| Crystal | Symmetry | System | Theory | Remark | net spin moment [μB per atom] |
|---|---|---|---|---|---|
| Fe5Co3Pt2 | P4/mmm | - | PBE | - | 2.0 |
| MnPd2 | Pnma | +1% biaxial strain in the (001) plane | PBEsol | - | 0.0 |
| Sr3Ni2O5 | Immm | biaxially strained by -1.2% in the (100) plane | PBE+U | - | 0.2 |
| AgAlMn2O6 | P4/mmm | - | PBE | - | 0.6 |
| MnFe3 | R-3m | - | PBE | - | 1.8 |
| Zr3VN4 | Pm-3m | biaxially strained by +1% in the (001) plane | PBE | - | 0.0 |
| VRuO3 | R3c | - | WC | - | 0.2 |
| BiMn6CoO12 | P1 | - | PBE+U | - | 1.3 |
| CsVO2 | P4/mmm | - | PBEsol | not the ground state | 0.7 |
| VTe2 | - | sheet | PBEsol | - | 0.2 |
| FeAl | Pm-3m | - | r2SCAN | - | 0.4 |
| ScBi2FeO6 | R3 | ε = +1.5% along [0001], all other strain components zero | HSEsol | not the ground state | 0.5 |